Formula & System & Theory & Remark & Harmonic frequency [cm-1] \\
\hline
amorphous SiO2 with 4.1 OH per nm² & band of the Si-O stretch of OH bonded to Hf and Si (one mode per cell) at the reacting site after the step O-H* + O-Hf(OMe)3* → (O)2Hf(OMe)2* + MeOH (earlier: Hf(OMe)4 monomer binds at O-H and loses OMe as MeOH), 1.5 nm² cell & GGA-PBEsol & such values missed their lab check in r2SCAN+rVV10; one small patch, and a learned potential made the glass; the product may have lower forms & 804 \\